Calculated properties

According to LAK ΔSCF on r2SCAN geometries, an In atom (neighbours O at 2.16, 2.16, 2.17, 2.20 and 2.22 Å; H at 1.85 Å; nearest metal Zn at 3.08 Å; 1.85 Å from the defect) at interstitial H (charge -1; as H on metal; nearest metals In at 1.9 Å, In at 1.9 Å, In at 3.1 Å, In at 3.3 Å and Zn at 3.4 Å) in non-crystalline In-Zn oxide of metal composition In:Zn = 5:1 (remark: not checked against measurements; a learned potential made the glass; usually not the lowest form at this charge; without the cell's charged background, about 0.2 eV higher per unit of positive charge) has a core-level In 3d binding-energy shift (relative to its element's mean in the defect-free film) of -0.37 eV.